Relaxed structures from a DFT study of an ordered monolayer of the sulfonic acid C4H10O3S (R-SO3H → RSO3* + H*, R = butyl, H* on a surface anion) on bare hexagonal La2O3(0001)

They can include metastable forms, forms that only their symmetry keeps from distorting, and reference structures, such as a clean host or a free molecule. Many lattices were held, and may come from another functional. Learned potentials proposed many of the starting structures, and made any amorphous part.

A slab (8 C, 20 H, 12 La, 24 O and 2 S atoms), relaxed in rev-vdW-DF2 with the first 15 atoms held:
66
Lattice="-5.893 -3.4023 0 0 -6.8046 0 0 0 36" pbc="T T F"
O -1.966 -5.671 1
O -3.93 -2.269 1
O -0.001 -2.269 1
La -3.93 -4.537 1.603
La -0.001 -4.537 1.603
La -1.965 -1.135 1.603
O -3.931 -6.804 3.106
O -0.002 -6.804 3.106
O -1.966 -3.402 3.106
La -1.969 -5.674 4.585
La -3.933 -2.271 4.585
La -0.005 -2.271 4.585
O -3.933 -4.539 5.241
O -0.004 -4.539 5.241
O -1.968 -1.137 5.241
O -3.917 -9.025 7.024
O -0.064 -2.285 7.045
O -1.91 -5.715 7.099
La -5.847 -7.932 7.737
La -1.984 -7.947 7.689
La -3.988 -4.526 7.721
O -2.039 -3.768 9.039
O -4.062 -6.389 9.337
O -5.522 -3.312 9.425
H -2.041 -2.926 9.605
O -2.022 -1.459 10.173
La -1.879 -5.812 10.567
La -5.73 -5.599 10.952
O -0.15 -4.424 11.087
La -4.098 -8.94 11.222
O -3.647 -4.447 11.705
O -0.511 -0.313 12.537
H -3.486 -4.623 12.658
O -2.872 -6.783 12.756
O -2.008 -2.235 12.882
S -1.744 -7.634 13.21
O -5.376 -6.242 13.515
O -4.721 -8.597 13.794
S -5.639 -7.514 14.224
O -1.144 -4.537 14.249
C -1.493 -7.482 14.973
H -0.394 -0.683 15.077
H -1.846 -6.467 15.214
H -3.228 -8.653 15.533
H -1.763 -2.765 15.465
C -2.159 -1.789 15.778
C -5.208 -7.113 15.934
H -4.124 -6.925 15.953
H -5.704 -6.153 16.132
H -5.149 -9.131 16.713
H -0.838 -4.961 16.775
C -5.655 -8.173 16.931
C -1.953 -1.568 17.278
H -0.874 -1.446 17.494
H -2.416 -7.415 17.584
H -2.05 -3.671 17.833
H -3.596 -2.836 17.953
C -2.517 -2.718 18.115
C -5.415 -7.766 18.389
H -4.336 -7.636 18.572
H -5.868 -6.777 18.571
H -5.546 -9.78 19.229
H -1.187 -5.483 19.248
H -2.353 -2.562 19.193
C -0.097 -5.379 19.377
H -5.801 -8.483 20.42

A slab (8 C, 20 H, 12 La, 24 O and 2 S atoms), relaxed in rev-vdW-DF2 with the first 15 atoms held:
66
Lattice="-5.893 -3.4023 0 0 -6.8046 0 0 0 36" pbc="T T F"
O -1.966 -5.671 1
O -3.93 -2.269 1
O -0.001 -2.269 1
La -3.93 -4.537 1.603
La -0.001 -4.537 1.603
La -1.965 -1.135 1.603
O -3.931 -6.804 3.106
O -0.002 -6.804 3.106
O -1.966 -3.402 3.106
La -1.969 -5.674 4.585
La -3.933 -2.271 4.585
La -0.005 -2.271 4.585
O -3.933 -4.539 5.241
O -0.004 -4.539 5.241
O -1.968 -1.137 5.241
O -2.024 -5.688 7.044
O -5.882 -5.618 7.027
O -3.877 -2.312 7.094
La -3.944 -4.546 7.692
La -0.063 -4.529 7.725
La -1.929 -1.126 7.734
O -4.032 -7.159 9.022
O -0.095 -6.393 9.375
O -1.575 -3.268 9.409
H -3.926 -6.337 9.604
O -3.877 -4.855 10.169
La -3.828 -2.385 10.57
O -2.11 -7.774 11.032
La -1.757 -5.564 11.07
La -0.14 -2.087 11.075
O -5.586 -7.769 11.71
H -5.29 -7.805 12.647
O -5.01 -3.444 12.558
O -2.625 -3.739 12.671
O -4.106 -5.665 12.929
S -3.923 -4.238 13.202
O -1.577 -6.316 13.605
O -0.884 -1.857 13.664
O -3.267 -8.09 13.96
S -1.879 -7.667 14.128
C -4.004 -3.978 14.973
H -4.439 -2.974 15.094
H -1.974 -3.327 15.24
H -2.173 -5.052 15.337
H -4.721 -4.748 15.301
C -2.639 -4.105 15.641
C -1.601 -7.551 15.926
H -0.918 -6.7 16.075
H -1.061 -1.663 16.203
H -3.426 -6.504 16.448
H -3.561 -8.241 16.483
C -2.882 -7.415 16.742
C -2.721 -4.023 17.168
H -0.792 -4.992 17.505
H -0.71 -3.228 17.493
H -3.233 -3.099 17.477
H -3.344 -4.844 17.559
C -1.333 -4.081 17.806
C -2.603 -7.414 18.25
H -1.96 -6.557 18.51
H -2.019 -1.508 18.512
H -4.515 -8.25 18.89
H -4.475 -6.475 18.874
H -1.385 -4.068 18.907
C -3.876 -7.374 19.093
H -3.646 -7.369 20.17

A slab (8 C, 20 H, 12 La, 24 O and 2 S atoms), relaxed in rev-vdW-DF2 with the first 15 atoms held:
66
Lattice="-5.893 -3.4023 0 0 -6.8046 0 0 0 36" pbc="T T F"
O -1.966 -5.671 1
O -3.93 -2.269 1
O -0.001 -2.269 1
La -3.93 -4.537 1.603
La -0.001 -4.537 1.603
La -1.965 -1.135 1.603
O -3.931 -6.804 3.106
O -0.002 -6.804 3.106
O -1.966 -3.402 3.106
La -1.969 -5.674 4.585
La -3.933 -2.271 4.585
La -0.005 -2.271 4.585
O -3.933 -4.539 5.241
O -0.004 -4.539 5.241
O -1.968 -1.137 5.241
O -0.044 -2.332 7.009
O -3.944 -8.996 7.063
O -1.922 -5.679 7.084
La -3.989 -4.494 7.681
La -1.934 -1.142 7.694
La -5.875 -7.951 7.76
O -2.006 -3.57 9.061
O -0.081 -0.298 9.17
O -3.932 -6.161 9.357
H -2.279 -2.873 9.737
La -1.888 -5.824 10.542
O -2.262 -1.454 10.63
O -5.789 -7.983 10.669
La -5.778 -5.588 10.744
O -3.618 -4.408 11.695
La -4.076 -8.816 11.904
H -3.596 -4.751 12.616
O -0.122 -0.3 12.671
O -5.349 -6.727 13.076
O -2.295 -6.245 13.231
O -1.878 -1.84 13.407
S -1.314 -7.3 13.564
S -5.109 -7.03 14.522
O -4.444 -8.356 14.572
H -1.343 -4.636 14.892
C -0.743 -7.168 15.248
O -4.423 -5.948 15.213
H -1.358 -2.901 15.16
H -0.173 -6.234 15.305
H -5.891 -4.573 15.337
C -0.788 -3.813 15.367
H -2.51 -8.153 16.018
H -2.555 -6.418 16.141
C -1.883 -7.277 16.258
C -0.546 -3.996 16.865
H -5.876 -8.329 17.053
H -5.783 -6.583 17.214
H -2.483 -4.835 17.368
H -2.429 -3.087 17.391
C -1.409 -7.377 17.71
C -1.85 -3.984 17.665
H -0.788 -1.472 17.846
H -0.753 -6.528 17.958
H -3.264 -8.256 18.467
H -3.201 -6.491 18.593
C -2.595 -7.406 18.679
C -1.607 -4.004 19.174
H -1.045 -4.901 19.479
H -1.021 -3.126 19.492
H -2.262 -7.493 19.725
H -2.553 -3.996 19.736

A slab (8 C, 20 H, 16 La, 30 O and 2 S atoms), relaxed in rev-vdW-DF2 with the first 20 atoms held:
76
Lattice="-7.8573 0 0 0 -6.8046 0 0 0 36" pbc="T T F"
O -5.894 -5.671 1
O -1.966 -5.671 1
O -3.93 -2.268 1
O -0.001 -2.268 1
La -3.93 -4.537 1.603
La -0.001 -4.537 1.603
La -5.894 -1.135 1.603
La -1.965 -1.135 1.603
O -5.895 -3.402 3.106
O -1.966 -3.402 3.106
O -3.931 0 3.106
O -0.002 0 3.106
La -5.898 -5.674 4.585
La -1.969 -5.674 4.585
La -3.933 -2.271 4.585
La -0.005 -2.271 4.585
O -3.933 -4.539 5.241
O -0.004 -4.539 5.241
O -5.897 -1.137 5.241
O -1.969 -1.137 5.241
O -5.853 -5.62 7.009
O -0.07 -2.22 7.012
O -1.976 -5.729 7.159
O -3.903 -2.329 7.164
La -3.927 -4.597 7.74
La -7.817 -4.493 7.725
La -5.946 -1.101 7.706
La -1.974 -1.175 7.764
O -4.513 -0.251 9.334
O -7.574 -6.499 9.422
O -1.366 -3.616 9.391
O -6.162 -3.069 9.394
O -3.849 -4.498 10.179
O -2.05 -1.051 10.287
La -4.046 -2.215 10.658
La -5.794 -5.625 10.775
La -1.799 -5.576 10.762
La -0.055 -2.175 10.787
O -7.769 -4.381 11.842
O -5.794 -1.044 11.851
O -2.661 -3.43 12.72
O -0.706 -0.392 12.676
O -3.496 -5.744 12.837
H -7.819 -4.53 12.817
O -5.064 -3.863 12.801
H -5.985 -1.051 12.822
S -3.727 -4.331 13.239
S -0.327 -0.135 14.109
O -0.431 -5.511 14.435
O -6.889 -0.747 14.431
H -2.544 -0.634 14.667
H -1.465 -2.059 14.789
C -3.684 -4.269 15.015
C -1.578 -0.996 15.06
H -4.645 -6.191 15.302
H -5.759 -4.824 15.281
H -2.659 -4.577 15.284
H -3.823 -3.204 15.265
C -4.766 -5.146 15.639
C -1.433 -0.76 16.56
H -1.521 -6.483 16.768
H -0.421 -1.062 16.883
H -3.492 -1.276 16.997
C -4.725 -5.086 17.168
H -2.349 -2.612 17.198
C -2.481 -1.529 17.37
H -6.81 -5.622 17.486
H -3.728 -5.405 17.525
H -4.85 -4.038 17.498
H -5.705 -0.204 17.48
C -5.81 -5.959 17.8
H -5.764 -5.928 18.899
C -2.396 -1.235 18.866
H -2.561 -0.165 19.071
H -1.403 -1.5 19.264
H -3.149 -1.805 19.432

A slab (8 C, 20 H, 16 La, 30 O and 2 S atoms), relaxed in rev-vdW-DF2 with the first 20 atoms held:
76
Lattice="-7.8573 0 0 0 -6.8046 0 0 0 36" pbc="T T F"
O -5.894 -5.671 1
O -1.966 -5.671 1
O -3.93 -2.268 1
O -0.001 -2.268 1
La -3.93 -4.537 1.603
La -0.001 -4.537 1.603
La -5.894 -1.135 1.603
La -1.965 -1.135 1.603
O -5.895 -3.402 3.106
O -1.966 -3.402 3.106
O -3.931 0 3.106
O -0.002 0 3.106
La -5.898 -5.674 4.585
La -1.969 -5.674 4.585
La -3.933 -2.271 4.585
La -0.005 -2.271 4.585
O -3.933 -4.539 5.241
O -0.004 -4.539 5.241
O -5.897 -1.137 5.241
O -1.969 -1.137 5.241
O -2.035 -5.622 7.012
O -7.819 -2.217 7.007
O -5.866 -5.733 7.164
O -3.938 -2.326 7.159
La -0.051 -4.504 7.703
La -5.891 -1.198 7.741
La -1.923 -1.09 7.726
La -3.941 -4.578 7.763
O -6.475 -3.66 9.328
O -0.269 -6.474 9.385
O -1.676 -3.092 9.431
O -3.346 -0.198 9.383
O -5.817 -1.111 10.185
O -4.012 -4.436 10.299
La -5.999 -5.622 10.647
La -2.013 -5.564 10.775
La -7.753 -2.228 10.787
La -3.758 -2.159 10.772
O -7.74 -4.455 11.848
O -1.846 -0.959 11.827
O -4.584 -0.046 12.649
O -2.625 -3.783 12.671
H -0.057 -4.439 12.821
H -1.929 -1.103 12.801
O -6.991 -0.433 12.844
O -5.453 -2.334 12.894
S -5.648 -0.905 13.251
S -2.262 -3.465 14.095
O -0.934 -3.988 14.44
O -2.447 -2.035 14.377
H -4.451 -4.067 14.647
H -3.291 -5.423 14.841
C -5.467 -0.738 15.014
C -3.472 -4.359 15.067
H -0.478 -0.328 15.067
H -5.398 -6.455 15.176
H -4.475 -1.184 15.202
H -6.914 -2.319 15.433
C -6.592 -1.348 15.853
C -7.8 -0.419 16.025
H -7.444 -6.207 16.278
C -3.37 -4.054 16.558
H -3.493 -2.967 16.716
H -6.161 -1.569 16.849
H -2.359 -4.315 16.919
H -1.244 -1.936 16.882
H -5.428 -4.585 16.973
C -0.895 -0.917 17.11
H -1.784 -0.27 17.189
H -4.27 -5.896 17.253
C -4.422 -4.808 17.376
H -0.401 -0.936 18.097
C -4.37 -4.449 18.86
H -4.554 -3.372 19.011
H -3.382 -4.683 19.289
H -5.127 -5.002 19.436

A slab (8 C, 20 H, 16 La, 30 O and 2 S atoms), relaxed in rev-vdW-DF2 with the first 20 atoms held:
76
Lattice="-7.8573 0 0 0 -6.8046 0 0 0 36" pbc="T T F"
O -5.894 -5.671 1
O -1.966 -5.671 1
O -3.93 -2.268 1
O -0.001 -2.268 1
La -3.93 -4.537 1.603
La -0.001 -4.537 1.603
La -5.894 -1.135 1.603
La -1.965 -1.135 1.603
O -5.895 -3.402 3.106
O -1.966 -3.402 3.106
O -3.931 0 3.106
O -0.002 0 3.106
La -5.898 -5.674 4.585
La -1.969 -5.674 4.585
La -3.933 -2.271 4.585
La -0.005 -2.271 4.585
O -3.933 -4.539 5.241
O -0.004 -4.539 5.241
O -5.897 -1.137 5.241
O -1.969 -1.137 5.241
O -2.037 -5.619 7.014
O -7.825 -2.218 7.003
O -5.863 -5.737 7.173
O -3.928 -2.326 7.154
La -0.051 -4.503 7.701
La -5.889 -1.212 7.733
La -1.921 -1.084 7.73
La -3.941 -4.571 7.765
O -6.434 -3.637 9.281
O -0.27 -6.477 9.39
O -1.665 -3.076 9.437
O -3.331 -0.195 9.404
O -5.796 -1.109 10.169
O -3.988 -4.422 10.326
La -5.983 -5.614 10.608
La -2.009 -5.571 10.804
La -7.737 -2.21 10.77
La -3.752 -2.154 10.786
O -7.743 -4.451 11.771
O -1.832 -0.992 11.85
O -4.549 -0.017 12.586
H -0.01 -4.336 12.748
H -1.94 -1.099 12.825
O -6.965 -0.344 12.773
O -2.661 -3.894 12.854
O -5.467 -2.274 12.908
S -5.635 -0.833 13.208
O -0.636 -3.576 14.218
S -2.097 -3.395 14.15
O -2.532 -2.019 14.422
H -0.542 -0.512 14.908
H -5.447 -6.266 15.04
C -5.469 -0.56 14.956
H -2.757 -5.469 15.057
H -4.893 -4.124 15.204
H -4.462 -0.956 15.171
C -2.759 -4.442 15.461
H -6.749 -2.218 15.535
C -6.557 -1.173 15.836
C -0.018 -0.393 15.868
H -7.662 -6.118 15.977
C -4.123 -4.012 15.99
H -4.083 -2.937 16.232
H -1.996 -4.386 16.256
H -1.12 -1.946 16.923
H -6.14 -1.213 16.861
H -4.512 -5.876 17.04
C -0.915 -0.866 17.011
H -1.887 -0.348 17.004
H -6.656 -4.45 17.061
C -4.507 -4.792 17.253
C -5.861 -4.366 17.821
H -3.721 -4.642 18.016
H -0.44 -0.69 17.991
H -5.837 -3.317 18.155
H -6.148 -4.988 18.683

A slab (8 C, 20 H, 16 La, 30 O and 2 S atoms), relaxed in rev-vdW-DF2 with the first 20 atoms held:
76
Lattice="-7.8573 0 0 0 -6.8046 0 0 0 36" pbc="T T F"
O -5.894 -5.671 1
O -1.966 -5.671 1
O -3.93 -2.268 1
O -0.001 -2.268 1
La -3.93 -4.537 1.603
La -0.001 -4.537 1.603
La -5.894 -1.135 1.603
La -1.965 -1.135 1.603
O -5.895 -3.402 3.106
O -1.966 -3.402 3.106
O -3.931 0 3.106
O -0.002 0 3.106
La -5.898 -5.674 4.585
La -1.969 -5.674 4.585
La -3.933 -2.271 4.585
La -0.005 -2.271 4.585
O -3.933 -4.539 5.241
O -0.004 -4.539 5.241
O -5.897 -1.137 5.241
O -1.969 -1.137 5.241
O -5.842 -5.628 7.023
O -0.062 -2.225 7.024
O -1.996 -5.726 7.145
O -3.906 -2.324 7.146
La -7.829 -4.513 7.716
La -5.932 -1.11 7.716
La -3.929 -4.573 7.75
La -1.974 -1.171 7.751
O -7.584 -6.531 9.386
O -1.373 -3.678 9.399
O -6.177 -3.13 9.387
O -4.529 -0.274 9.399
O -3.86 -4.486 10.217
O -2.043 -1.086 10.217
La -5.863 -5.607 10.729
La -0.043 -2.206 10.731
La -1.88 -5.619 10.772
La -4.025 -2.216 10.773
O -0.014 -4.425 11.826
O -5.893 -1.021 11.824
O -5.051 -3.73 12.709
O -0.853 -0.329 12.709
H -7.766 -4.351 12.796
H -5.999 -0.943 12.794
O -3.234 -5.344 13.045
O -2.673 -1.941 13.047
S -4.474 -4.759 13.615
S -1.432 -1.356 13.617
O -5.478 -5.779 13.936
O -0.43 -2.378 13.94
H -1.067 -5.37 14.756
H -4.829 -1.967 14.755
H -2.995 -3.569 15.005
H -2.908 -0.16 15.005
C -4.027 -3.925 15.14
C -1.877 -0.52 15.141
H -7.723 -6.527 15.339
H -6.036 -3.118 15.338
C -0.908 -6.192 15.475
C -4.991 -2.788 15.474
H -4.042 -4.718 15.906
H -1.866 -1.313 15.907
H -0.409 -3.653 16.484
H -5.468 -0.244 16.481
C -1.102 -5.677 16.904
C -4.795 -2.274 16.903
H -2.162 -5.404 17.063
H -7.002 -4.742 17.094
H -3.733 -2.012 17.063
H -6.743 -1.32 17.09
C -0.209 -4.471 17.197
C -5.676 -1.06 17.195
H -0.886 -6.49 17.622
H -5.02 -3.085 17.621
H -0.363 -4.088 18.218
H -5.519 -0.677 18.215

A slab (8 C, 20 H, 16 La, 30 O and 2 S atoms), relaxed in rev-vdW-DF2 with the first 20 atoms held:
76
Lattice="-7.8573 0 0 0 -6.8046 0 0 0 36" pbc="T T F"
O -5.894 -5.671 1
O -1.966 -5.671 1
O -3.93 -2.268 1
O -0.001 -2.268 1
La -3.93 -4.537 1.603
La -0.001 -4.537 1.603
La -5.894 -1.135 1.603
La -1.965 -1.135 1.603
O -5.895 -3.402 3.106
O -1.966 -3.402 3.106
O -3.931 0 3.106
O -0.002 0 3.106
La -5.898 -5.674 4.585
La -1.969 -5.674 4.585
La -3.933 -2.271 4.585
La -0.005 -2.271 4.585
O -3.933 -4.539 5.241
O -0.004 -4.539 5.241
O -5.897 -1.137 5.241
O -1.969 -1.137 5.241
O -5.837 -5.63 7.012
O -0.069 -2.222 7.018
O -2.008 -5.733 7.128
O -3.891 -2.323 7.136
La -7.838 -4.524 7.694
La -5.928 -1.115 7.691
La -3.929 -4.569 7.754
La -1.97 -1.162 7.764
O -7.599 -6.577 9.308
O -1.451 -3.642 9.333
O -6.162 -3.205 9.305
O -4.447 -0.262 9.331
O -3.869 -4.483 10.296
O -2.006 -1.055 10.39
La -5.875 -5.594 10.671
La -4.013 -2.176 10.749
La -0.026 -2.231 10.67
La -1.914 -5.577 10.798
O -7.834 -4.479 11.736
O -5.993 -0.991 11.71
O -5.244 -3.456 12.637
H -0.011 -4.423 12.71
H -5.923 -0.999 12.684
O -3.112 -1.361 13.126
O -1.203 -6.618 13.157
O -3 -4.328 13.166
O -0.792 -2.219 13.17
O -4.997 -5.758 13.334
S -4.437 -4.4 13.459
S -1.72 -1.135 13.558
H -6.84 -3.692 14.822
C -4.706 -3.837 15.139
H -4.461 -2.761 15.109
C -1.746 -1.181 15.345
H -3.658 -0.192 15.488
H -6.317 -5.185 15.621
C -6.145 -4.094 15.581
H -2.066 -2.207 15.59
H -2.262 -5.936 15.745
H -0.697 -1.058 15.663
H -3.976 -4.357 15.778
C -2.663 -0.136 15.968
H -0.767 -3.734 16.714
H -6.453 -2.363 16.843
C -6.472 -3.465 16.939
C -7.835 -3.925 17.459
C -2.793 -0.339 17.48
H -4.71 -6.128 17.702
H -7.829 -5.01 17.66
H -5.689 -3.723 17.674
H -3.189 -1.354 17.674
H -1.79 -0.308 17.944
H -3.296 -5.089 18.013
C -3.699 -6.107 18.143
H -0.258 -3.411 18.392
H -3.8 -6.289 19.224

A slab (8 C, 20 H, 20 La, 36 O and 2 S atoms), relaxed in rev-vdW-DF2 with the first 25 atoms held:
86
Lattice="-9.8216 3.4023 0 0 -6.8046 0 0 0 36" pbc="T T F"
O -1.966 -5.671 1
O -7.859 -2.269 1
O -3.93 -2.269 1
O -0.001 -2.269 1
O -5.894 1.134 1
La -3.93 -4.537 1.603
La -0.001 -4.537 1.603
La -5.894 -1.135 1.603
La -1.965 -1.135 1.603
La -7.858 2.267 1.603
O -5.895 -3.402 3.106
O -1.966 -3.402 3.106
O -7.859 0 3.106
O -3.931 0 3.106
O -0.002 0 3.106
La -1.969 -5.674 4.585
La -7.862 -2.271 4.585
La -3.933 -2.271 4.585
La -0.005 -2.271 4.585
La -5.898 1.131 4.585
O -3.933 -4.539 5.241
O -0.004 -4.539 5.241
O -5.897 -1.137 5.241
O -1.968 -1.137 5.241
O -7.861 2.265 5.241
O -7.873 -2.309 7.005
O -3.912 -2.313 6.999
O -2.044 -5.645 7.074
O -9.769 1.15 7.057
O -5.885 1.166 7.185
La -0.009 -4.544 7.675
La -5.888 -1.174 7.703
La -1.967 -1.14 7.684
La -3.961 -4.488 7.782
La -7.847 2.299 7.754
O -5.849 -2.999 9.164
O -1.664 -3.342 9.321
O -8.099 -0.428 9.315
O -3.697 -0.398 9.341
O -0.307 0.053 9.284
O -7.813 2.156 10.259
O -3.995 -4.64 10.516
La -1.986 -5.729 10.619
La -7.781 -2.311 10.7
La -9.784 1.084 10.653
La -4.035 -2.3 10.786
La -5.922 1.043 11.049
O -5.916 -1.163 11.463
O 0.001 -4.541 11.678
O -1.951 -1.189 11.726
H -0.138 -4.708 12.631
O -6.741 -3.765 12.723
H -1.874 -1.028 12.687
O -7.971 0.937 12.993
O -9.172 3.071 12.966
O -2.277 -5.332 13.203
O -3.711 -3.336 13.232
S -7.92 2.379 13.338
O -4.695 1.202 13.451
S -3.537 -4.723 13.698
H -6.833 -1.571 14.147
H -5.67 -2.527 15.035
H -1.392 -3.749 15.129
C -7.686 2.498 15.102
C -6.606 -1.954 15.155
H -3.21 -1.901 15.164
H -0.855 -1.201 15.323
H -6.71 2.013 15.267
C -3.34 -4.623 15.477
H -8.714 -2.434 15.455
H -8.47 1.864 15.543
C -7.723 -2.881 15.654
H -5.627 -0.09 15.688
H -3.166 -5.662 15.796
H -4.311 -4.293 15.881
C -2.201 -3.679 15.88
C -2.636 -2.219 16.05
C -6.374 -0.783 16.106
C -1.44 -1.29 16.253
H -7.307 -0.218 16.273
H -1.75 -0.274 16.541
H -1.765 -4.038 16.83
H -7.646 -2.982 16.753
H -3.324 -2.15 16.914
H -0.77 -1.665 17.047
H -6.017 -1.129 17.092

A slab (8 C, 20 H, 20 La, 36 O and 2 S atoms), relaxed in rev-vdW-DF2 with the first 25 atoms held:
86
Lattice="-9.8216 3.4023 0 0 -6.8046 0 0 0 36" pbc="T T F"
O -1.966 -5.671 1
O -7.859 -2.269 1
O -3.93 -2.269 1
O -0.001 -2.269 1
O -5.894 1.134 1
La -3.93 -4.537 1.603
La -0.001 -4.537 1.603
La -5.894 -1.135 1.603
La -1.965 -1.135 1.603
La -7.858 2.267 1.603
O -5.895 -3.402 3.106
O -1.966 -3.402 3.106
O -7.859 0 3.106
O -3.931 0 3.106
O -0.002 0 3.106
La -1.969 -5.674 4.585
La -7.862 -2.271 4.585
La -3.933 -2.271 4.585
La -0.005 -2.271 4.585
La -5.898 1.131 4.585
O -3.933 -4.539 5.241
O -0.004 -4.539 5.241
O -5.897 -1.137 5.241
O -1.968 -1.137 5.241
O -7.861 2.265 5.241
O -1.986 -5.72 7.001
O -7.844 -2.303 6.994
O -3.879 -2.249 7.056
O -5.975 1.152 7.084
O -9.804 1.171 7.197
La -0.003 -4.577 7.705
La -3.94 -4.542 7.676
La -5.904 -1.147 7.689
La -1.947 -1.111 7.746
La -7.877 2.336 7.796
O -9.773 -2.985 9.178
O -2.169 -3.841 9.286
O -5.598 -3.326 9.274
O -4.248 0.035 9.301
O -7.677 -0.41 9.396
O -1.889 -1.269 10.254
O -7.9 2.184 10.476
La -3.895 -2.301 10.62
La -5.913 1.056 10.644
La -1.893 -5.728 10.69
La -7.985 -2.305 10.839
La -9.816 1.004 10.983
O -0.062 -4.596 11.528
O -3.942 -4.514 11.597
O -5.884 -1.216 11.744
H -4.046 -4.652 12.56
H -5.794 -1.056 12.705
O -3.23 -0.154 12.74
O -0.83 -0.611 12.819
O -2.445 -2.443 13.069
O -8.43 1.01 13.207
O -7.676 -3.431 13.344
S -2.167 -1.013 13.318
O -6.055 1.525 13.25
S -7.406 1.964 13.68
H -1.22 -5.091 13.874
C -1.352 -5.071 14.968
H -4.818 -3.784 15.019
H -0.363 -3.133 15.034
C -2.175 -0.724 15.096
H -2.379 -4.711 15.162
H -3.215 -0.441 15.329
H -0.152 -0.018 15.273
H -9.124 -1.094 15.389
C -0.322 -4.104 15.546
C -1.163 0.33 15.542
C -7.437 1.84 15.472
H -1.965 -1.703 15.552
H -7.081 0.821 15.697
H -8.504 1.893 15.735
H -6.975 -2.896 15.872
C -5.113 -4.001 16.06
C -6.633 -3.893 16.205
H -4.804 -5.046 16.252
H -0.467 -3.949 16.631
H -1.207 0.369 16.648
H -4.653 -2.011 16.828
H -3.29 -3.154 16.921
C -4.383 -3.063 17.02
H -6.896 -3.972 17.276
H -4.644 -3.286 18.068

A slab (8 C, 20 H, 20 La, 36 O and 2 S atoms), relaxed in rev-vdW-DF2 with the first 25 atoms held:
86
Lattice="-9.8216 3.4023 0 0 -6.8046 0 0 0 36" pbc="T T F"
O -1.966 -5.671 1
O -7.859 -2.269 1
O -3.93 -2.269 1
O -0.001 -2.269 1
O -5.894 1.134 1
La -3.93 -4.537 1.603
La -0.001 -4.537 1.603
La -5.894 -1.135 1.603
La -1.965 -1.135 1.603
La -7.858 2.267 1.603
O -5.895 -3.402 3.106
O -1.966 -3.402 3.106
O -7.859 0 3.106
O -3.931 0 3.106
O -0.002 0 3.106
La -1.969 -5.674 4.585
La -7.862 -2.271 4.585
La -3.933 -2.271 4.585
La -0.005 -2.271 4.585
La -5.898 1.131 4.585
O -3.933 -4.539 5.241
O -0.004 -4.539 5.241
O -5.897 -1.137 5.241
O -1.968 -1.137 5.241
O -7.861 2.265 5.241
O -2.002 -5.725 6.984
O -7.829 -2.305 7.011
O -3.895 -2.231 7.056
O -5.959 1.137 7.074
O -9.811 1.198 7.189
La -0.015 -4.566 7.714
La -3.94 -4.542 7.696
La -5.907 -1.153 7.682
La -1.967 -1.104 7.719
La -7.841 2.317 7.779
O -5.654 -3.262 9.177
O -1.976 -3.884 9.261
O -9.817 -2.981 9.283
O -4.152 0.192 9.287
O -8.003 -0.337 9.356
O -1.948 -1.297 10.243
O -7.853 2.207 10.441
La -1.965 -5.776 10.634
La -4.02 -2.257 10.675
La -7.866 -2.298 10.77
La -5.908 0.971 10.753
La -9.797 1.076 10.759
O -5.924 -1.211 11.394
O -3.952 -4.511 11.562
O -0.091 -4.582 11.807
H -4.024 -4.563 12.536
O -3.293 -0.128 12.694
H -9.765 -1.161 12.773
O -0.938 -0.746 12.875
O -8.427 0.999 13.045
O -2.692 -2.457 13.116
O -6.149 1.85 13.21
O -8.015 -3.365 13.286
S -2.313 -1.047 13.328
S -7.562 2.071 13.592
H -1.77 -5.075 13.975
H -0.605 -3.145 14.967
H -9.34 -1.138 15.049
C -1.633 -5.069 15.069
H -5.141 -3.516 15.063
C -2.375 -0.736 15.104
H -0.366 0.007 15.231
H -3.421 -0.453 15.306
C -0.476 -4.136 15.424
C -7.645 1.884 15.375
H -2.583 -4.687 15.485
H -2.18 -1.712 15.57
C -1.37 0.315 15.568
H -7.18 0.906 15.584
H -8.72 1.807 15.597
H -7.417 -2.823 15.817
C -5.466 -3.733 16.094
C -6.994 -3.784 16.16
H -5.061 -4.734 16.341
H -0.376 -4.012 16.516
H -1.357 0.305 16.674
H -5.244 -1.68 16.794
H -3.795 -2.685 17.039
C -4.896 -2.693 17.057
H -7.302 -3.902 17.216
H -5.211 -2.893 18.095

A slab (8 C, 20 H, 20 La, 36 O and 2 S atoms), relaxed in rev-vdW-DF2 with the first 25 atoms held:
86
Lattice="-9.8216 3.4023 0 0 -6.8046 0 0 0 36" pbc="T T F"
O -1.966 -5.671 1
O -7.859 -2.269 1
O -3.93 -2.269 1
O -0.001 -2.269 1
O -5.894 1.134 1
La -3.93 -4.537 1.603
La -0.001 -4.537 1.603
La -5.894 -1.135 1.603
La -1.965 -1.135 1.603
La -7.858 2.267 1.603
O -5.895 -3.402 3.106
O -1.966 -3.402 3.106
O -7.859 0 3.106
O -3.931 0 3.106
O -0.002 0 3.106
La -1.969 -5.674 4.585
La -7.862 -2.271 4.585
La -3.933 -2.271 4.585
La -0.005 -2.271 4.585
La -5.898 1.131 4.585
O -3.933 -4.539 5.241
O -0.004 -4.539 5.241
O -5.897 -1.137 5.241
O -1.968 -1.137 5.241
O -7.861 2.265 5.241
O -7.89 -2.301 6.997
O -3.909 -2.308 6.995
O -2.035 -5.658 7.071
O -9.759 1.153 7.095
O -5.894 1.169 7.186
La -0.018 -4.55 7.692
La -5.895 -1.177 7.699
La -1.973 -1.141 7.694
La -3.954 -4.491 7.771
La -7.825 2.321 7.755
O -5.896 -2.958 9.159
O -1.663 -3.351 9.308
O -8.074 -0.463 9.38
O -3.734 -0.478 9.366
O -0.343 0.068 9.352
O -4.051 -4.706 10.295
O -7.757 2.132 10.273
La -9.791 1.074 10.612
La -2.039 -5.745 10.71
La -4.041 -2.36 10.747
La -7.806 -2.353 10.764
La -5.94 0.926 10.999
O -5.923 -1.272 11.559
O -0.056 -4.555 11.721
O -1.934 -1.193 11.697
H -0.088 -4.411 12.688
H -1.806 -1.348 12.657
O -2.788 -3.765 12.765
O -8.85 3.055 12.804
O -5.221 -4.057 12.96
O -3.74 0.801 13.04
O -7.761 0.868 12.981
S -3.883 -4.566 13.362
S -8.676 1.838 13.637
O -0.144 -2.177 13.975
H -5.158 -1.946 14.483
H -9.81 -2.335 14.63
H -6.946 -3.955 14.796
H -8.21 -1.705 15.013
C -3.704 -4.381 15.132
H -2.765 -2.436 15.051
C -7.867 2.356 15.144
H -2.795 -4.959 15.363
C -9.1 -2.186 15.461
C -4.868 -2.118 15.534
H -4.57 -4.893 15.58
C -3.577 -2.936 15.608
H -7.596 1.415 15.653
H -3.855 -0.233 15.844
C -8.713 -3.549 16.048
H -5.689 -2.693 16
H -0.206 -3.71 16.06
H -5.613 -0.156 16.131
C -4.715 -0.783 16.254
H -9.623 2.708 16.355
C -9.718 -1.263 16.511
H -3.242 -2.984 16.662
H -0.783 -5.13 16.977
H -8.124 -3.387 16.971
H -9.003 -1.046 17.323
H -4.543 -0.925 17.334
